Simulation summary

Zr<sub>6</sub>Cr<sub>3</sub>Ir<sub>2</sub>Pd (Cmmm, orthorhombic); PBEsol; formation energy from the elements -0.3 eV/atom
Cd<sub>2</sub>Zn<sub>4</sub>SOTe<sub>4</sub> (C2, monoclinic); SevenNet-0+D3(BJ) (machine-learned potential); average volume per atom 25 Å³/atom
ordered Ge<sub>0.1</sub>Sn<sub>0.9</sub> (R3m, rhombohedral); GFN1-xTB (tight binding); lowest zone-center optical phonon frequency (negative if imaginary) 23.22 cm^-1
gadolinium orthogallate (GdGaO<sub>3</sub>) (R-3c, rhombohedral); r2SCANh; maximum local spin moment 6.785 μB
carbon ditelluride (CTe<sub>2</sub>) (Pa-3, cubic); rev-vdW-DF2; theoretical E<sub>g</sub>^dir 1.274 eV
Ir<sub>2</sub>Al<sub>2</sub>Ge (P-3m1, trigonal); HSE06; average volume per atom 15 Å³/atom
ordered Sn<sub>0.5</sub>Ge<sub>0.25</sub>Si<sub>0.25</sub> (P-4m2, tetragonal); MACE-MPA-0 (machine-learned potential); average volume per atom 28 Å³/atom
Pd2AgZn (Fm-3m), at 12 GPa; LDA; theoretical VBM–CBM gap 0.0 eV